DFT results

1. rhombohedral Sb3As2 (space group R-3m, No. 166): r2SCAN+rVV10 CIELAB lightness 97, a* (CIELAB colour) 0.00, color parameter b* 0.00, chroma C* 0.00
2. tetragonal intermetallic CaTaIr2Al (space group I-4m2, No. 119): DFT-r2SCAN CIELAB lightness 72, a* (CIELAB colour) 2, color parameter b* -3, chroma C* 4
3. monoclinic intermetallic YMg2Cu2 (space group P2_1/m, No. 11): DFT-r2SCAN CIELAB lightness 82, a* (CIELAB colour) 1, color parameter b* 4, chroma C* 5
4. monoclinic intermetallic TaPdAu4 (space group C2/m, No. 12): DFT-r2SCAN CIELAB lightness 76, a* (CIELAB colour) 3, color parameter b* -4, chroma C* 5
5. orthorhombic intermetallic ScAlSn (space group Cmcm, No. 63): DFT-r2SCAN CIELAB lightness 78, a* (CIELAB colour) 0.00, color parameter b* -1, chroma C* 1
6. orthorhombic intermetallic Zr3Co (space group Pnma, No. 62): DFT-r2SCAN CIELAB lightness 81, a* (CIELAB colour) -1, color parameter b* 2, chroma C* 3
7. Ti2Fe2Rh2InAl (space group P-4m2): DFT-r2SCAN CIELAB lightness 76, a* (CIELAB colour) -1, color parameter b* -4, chroma C* 4
8. cubic intermetallic NdTl3 (space group Pm-3m, No. 221): DFT-r2SCAN CIELAB lightness 87, a* (CIELAB colour) -3, color parameter b* 8, chroma C* 8
9. monoclinic intermetallic Y3In2Al4 (space group C2/m, No. 12): DFT-r2SCAN CIELAB lightness 78, a* (CIELAB colour) -1, color parameter b* -2, chroma C* 3
10. rhombohedral intermetallic YPd3Al9 (space group R32, No. 155): DFT-r2SCAN CIELAB lightness 76, a* (CIELAB colour) 1, color parameter b* -4, chroma C* 4
11. monoclinic intermetallic PtSn2 (space group P2_1/c, No. 14): DFT-r2SCAN CIELAB lightness 77, a* (CIELAB colour) -1, color parameter b* -7, chroma C* 7
12. tetragonal lanthanum yttrium indium carbide (La2YInC) (space group P4/mmm, No. 123): DFT-r2SCAN CIELAB lightness 76, a* (CIELAB colour) -2, color parameter b* 4, chroma C* 5
13. La2ScAg3 (space group P4/mmm): DFT-r2SCAN CIELAB lightness 75, a* (CIELAB colour) 3, color parameter b* -1, chroma C* 3
14. orthorhombic V6SiC4 (space group Cmcm, No. 63): DFT-r2SCAN CIELAB lightness 76, a* (CIELAB colour) 1, color parameter b* 3, chroma C* 4
15. Mg5Ni (space group Pmma): DFT-r2SCAN CIELAB lightness 90, a* (CIELAB colour) -1, color parameter b* -3, chroma C* 3
16. Ni2IrPt (space group P4/mmm): DFT-r2SCAN CIELAB lightness 89, a* (CIELAB colour) 0.00, color parameter b* 2, chroma C* 2